First-principles data

At the r2SCAN level, orthorhombic Mn2B (Fddd) shows a largest atomic moment of 2.55 μB, a magnetisation of 0.00 T, a size of the spin polarisation at Fermi level of 0.00 % and a lead of parallel spins over the best other order of -316 meV per magnetic atom.
According to the study of doping limits (r2SCAN, against HSE06's band edges), Al₂SeO₆ (No. 58) has a p-type doping limit above the valence-band top of 0.78 eV.
According to r2SCAN, Ba₃Sn₅ (111) (No. 63) has a work function of 2.4 eV.
According to r2SCAN, SrCd₂As₂ (101̄2) (No. 164) has a surface energy of 0.6 J/m2.